Calculated properties

Within DD-RSH-CAM, BaSrIn4O8 (Pm) (under 8 GPa) is found to have a theoretical smallest direct gap of 5.261 eV.

TaW7 (C2/m) was studied in r2SCAN, where its mass density equals 18.91 g/cm³, its average nearest-neighbor distance ⟨dNN⟩ equals 2.747 Å, its unit cell dimension a equals 5.510 Å, its b-axis length equals 9.004 Å, its cell length c equals 5.277 Å and its angle β between the conventional lattice vectors a and c equals 99.97 degrees.

ZnF2 (I4/mmm) (on the lattice of FeF2) was studied in HSE06, where its theoretical energy gap equals 5.58 eV. Experimentally, unstrained ZnF2 (P42/mnm) has a band gap of 7.0 eV.

ZnPd2In (Fm-3m) was studied in HSE06, where its theoretical energy gap equals 0.00 eV.

Within PET-OMAD-S (machine-learned potential), Pb5Sn2Se7 (Immm) (Immm configuration, 29% heteroatomic pairs) is found to have a ΔHf of -0.50 eV per atom.

Sr3PtIn3Sn2 (P-62m) (+0.5% strain applied along the [0001] axis) was studied in r2SCAN, where its N(E) within ~0.2 eV of EF equals 0.371 states/eV per atom.

Os2PO5 (I41/amd) was studied in r2SCAN, where its N(E) within ~0.4 eV of EF equals 0.092 states/eV per atom.

Within r2SCAN, chalcopyrite CdGeP2 is found to have a unit cell dimension a of 5.761 Å, a cell length c of 10.83 Å, a mass density of 4.564 g/cm³ and an average nearest-neighbor distance ⟨dNN⟩ of 2.393 Å. Experiment gives it a = 5.74 Å and a density of 4.48 g/cm³ (chalcopyrite).